Computed values

Within DFT-r2SCAN, an orthorhombic AuHfN(1 0 0) slab [Pmmn, no. 59] (9.2 Å slab) is found to have an average DOS within approximately ±0.2 eV of the Fermi level of 0.206 states/eV per atom.

A (110) film of Ag2InY (around 10 Å in thickness) was studied in SCAN+rVV10, where its average DOS within approximately ±0.2 eV of the Fermi level equals 0.499 states/eV per atom.

a monoclinic Si4Ti3Zr2(0 1 0) slab [P21/c, no. 14] (10.2 Å slab) was studied in DFT-PBEsol, where its average DOS within approximately ±0.2 eV of the Fermi level equals 0.786 states/eV per atom.

a tetragonal Cr2La3N6(1 0 1) slab [I4/mmm, no. 139] (7.5 Å slab) was studied in DFT-PBEsol, where its average DOS within approximately ±0.2 eV of the Fermi level equals 0.388 states/eV per atom and its near-E_F spin polarization equals 16.46 %.